Simulation summary

formula & case & method & remark & result \\
\hline
P-3m1 SnSe2(0001) on Pnnm OsP2(010) & - & r²SCAN+rVV10 & - & work of separation (WoS) 0.61 J/m²; d_min (film–substrate) 2.22 Å; interface dipole barrier 0.38 eV \\
GaAs0.3125Sb0.6875/GaAs0.625Sb0.375 on InP(110) & - & HSE06 + spin-orbit coupling & - & conduction band offset of the second layer with respect to the first layer -0.333 eV; valence band offset of the first layer with respect to the second layer 0.229 eV; theoretical bandgap of the first layer 0.693 eV; theoretical bandgap of the second layer 0.589 eV \\
Te in the Co matrix (T = 800 K) & - & DFT-r2SCAN & - & grain boundary segregation free energy -1.029 eV; most negative segregation energy -1.197 eV; ΔV per solute atom 9.048 Å³ \\
P6/mmm BaAg5(10-10) on P-3m1 BaMg2P2(10-11) & - & r²SCAN+rVV10 with HSE06 band edges & this method failed a lab check: a barrier's change between two metals on one substrate & n-type Schottky barrier 0.69 eV; p-type Schottky barrier 1.06 eV \\
delafossite PtCoO2(11-20)/hexagonal VP(10-10) interface & - & r²SCAN+rVV10 & - & work of separation (WoS) 2.48 J/m²; d_min (film–substrate) 1.94 Å; contact potential difference -0.09 eV \\
L12 ScRh3(110)/hexagonal BN(0001) interface & - & r²SCAN+rVV10 & this method failed a lab check: work of separation & work of separation (WoS) 0.87 J/m² \\
H as an interstitial at the interface of C49-TiSi2(010) on Si(001) & 0.84×10¹⁴ per cm² & DFT-r2SCAN & another sort of site lies lower; an idealized interface; this method failed its lab check & electron barrier change due to interface doping, ΦBn(doped) − ΦBn(clean) 0.05 eV \\
ML InSe in contact with Cu(111) & - & r²SCAN+rVV10 & - & unrelaxed work of adhesion 0.865 J/m²; interlayer distance 2.303 Å; work function Φ of the contact 4.707 eV; shift of the vacuum level caused by the 2D overlayer -0.307 eV \\